Calculated properties

Crystal & Space group & Method & Remark & Density of states within about 0.2 eV of the Fermi level [states/eV per atom] \\
\hline
Hf3C2 & P4/mbm & optB88-vdW & doubtful & 0.619 \\